First-principles data

Crystal; Space group; Method; Result
AgCuO8Se2; P-1, No. 2; r2SCAN+U; "O 2p orbital occupancy per atom 4.9; oxygen 2p band centre (filled states only, valence band top at zero) -3.23 eV"
Au4Sc; I4/m, No. 87; r2SCAN meta-GGA; "Sc 3d orbital occupancy per atom 1.9; occupied Sc 3d band center relative to the Fermi level -2.82 eV; Au 5d orbital occupancy per atom 9.7; occupied Au 5d band center relative to the Fermi level -4.72 eV"
AuC2InNb4; P-6m2, No. 187; r2SCAN meta-GGA; "In 5p orbital occupancy per atom 2.1; occupied In 5p band center relative to the Fermi level -3.27 eV; C 2p orbital occupancy per atom 3.1; occupied C 2p band center relative to the Fermi level -4.65 eV"
MnSb2Se4; C2/m, No. 12; r2SCAN+rVV10; "Mn 3d orbital occupancy per atom 5.3; manganese 3d band centre (filled states only, valence band top at zero) -3.09 eV; Sb 5s orbital occupancy per atom 1.9; antimony 5s band centre (filled states only, valence band top at zero) -8.72 eV; Sb 5p orbital occupancy per atom 2.5; Se 4p orbital occupancy per atom 4.6"
Ti6ZnTe2; P-62m; r2SCAN meta-GGA; "Ti 3d orbital occupancy per atom 3.1; occupied Ti 3d band center relative to the Fermi level -1.56 eV; Zn 3d orbital occupancy per atom 9.9; occupied Zn 3d band center relative to the Fermi level -7.51 eV; Te 5s orbital occupancy per atom 1.6; occupied Te 5s band center relative to the Fermi level -13.45 eV"
Ga2In3Mg3; C2/m, No. 12; r2SCAN meta-GGA; "In 5s orbital occupancy per atom 1.3; occupied In 5s band center relative to the Fermi level -5.32 eV; In 5p orbital occupancy per atom 2.5; occupied In 5p band center relative to the Fermi level -3.31 eV; Ga 4s orbital occupancy per atom 1.4; occupied Ga 4s band center relative to the Fermi level -5.43 eV"
InSe2Tl3; C2/m, No. 12; r2SCAN+rVV10; "Se 4p orbital occupancy per atom 4.5; occupied Se 4p band center relative to the Fermi level -3.13 eV"
AgCo2Y5; I4/mcm, No. 140; r2SCAN meta-GGA; "Y 4d orbital occupancy per atom 2.1; occupied Y 4d band center relative to the Fermi level -1.54 eV; Co 3d orbital occupancy per atom 7.9; occupied Co 3d band center relative to the Fermi level -1.66 eV; Ag 4d orbital occupancy per atom 9.7; occupied Ag 4d band center relative to the Fermi level -5.14 eV"
Y2Ru2Ge; C2/c; r2SCAN meta-GGA; "Y 4d orbital occupancy per atom 1.9; occupied Y 4d band center relative to the Fermi level -2.24 eV; Ru 4d orbital occupancy per atom 7.5; occupied Ru 4d band center relative to the Fermi level -2.14 eV; Ge 4s orbital occupancy per atom 1.4; occupied Ge 4s band center relative to the Fermi level -9.12 eV"
CaEu2IrO6; P21/c, No. 14; r2SCAN meta-GGA; "O 2p orbital occupancy per atom 4.9; occupied O 2p band center relative to the Fermi level -3.73 eV"
Co3P2Y; Pmmn, No. 59; r2SCAN meta-GGA; "Y 4d orbital occupancy per atom 2.4; occupied Y 4d band center relative to the Fermi level -3.38 eV; Co 3d orbital occupancy per atom 7.9; occupied Co 3d band center relative to the Fermi level -2.16 eV; P 3p orbital occupancy per atom 3.7; occupied P 3p band center relative to the Fermi level -5.11 eV"
CsLiPbCl6; P312; r2SCAN+rVV10; "Cs 5p orbital occupancy per atom 6.0; cesium 5p band centre (filled states only, valence band top at zero) -5.67 eV; Pb 6s orbital occupancy per atom 1.3; lead 6s band centre (filled states only, valence band top at zero) -7.45 eV; Pb 6p orbital occupancy per atom 1.6; Cl 3p orbital occupancy per atom 5.5"